Computed values

Sc3AlN2 (Cmcm), temperature: 300 / r²SCAN / four-phonon scattering fraction for heat-carrying modes at 300 K from the Boltzmann transport equation with r2SCAN: 6.9 % / phonon MFP at 50% of cumulative κL at 300 K from the Boltzmann transport equation with r2SCAN: 35.2 nm / increase in κL from natural abundance to isotopically pure at 300 K in r2SCAN: 0.03 %